Task: estimate the r2SCAN+rVV10 result for NH adsorbate on a hydroxylated TiO<sub>2</sub>(001) anatase surface with a terminal OH coverage of 4.7 per nm² (molecular adsorbate, areal density 0.78 nm⁻²) (remark: the real surface's reconstruction is left out; at best metastable, as a reacted form is lower in r2SCAN+rVV10).
Answer: Bader net charge on the adsorbed molecule or its fragments -0.24 e, ΔE<sub>vac</sub> on adsorption -0.15 eV and modulus of the adsorbate's Hirshfeld-projected spin magnetic moment 0.00 μ_B

Task: estimate the harmonic transition-state theory on r2SCAN+rVV10//rev-vdW-DF2 result for the elementary step SiIN(C(CH<sub>3</sub>)(NCH<sub>3</sub>))(CH<sub>3</sub>)* → SiN(C(CH<sub>3</sub>)(NCH<sub>3</sub>))(CH<sub>3</sub>)* + I* on NiSi(111) with mixed Ni/Si termination (remark: the same calculation in rev-vdW-DF2 missed its lab check on barriers; the surface itself rearranges).
Answer: log10(k<sub>f</sub>/s⁻¹) at 200 °C 10.4, log10(k<sub>f</sub>/s⁻¹) at 300 °C 10.7, log10(k<sub>f</sub>/s⁻¹) at 400 °C 11.0 and log10 of the reverse rate constant in s⁻¹ at 300 °C, per site at unit coverages 1.1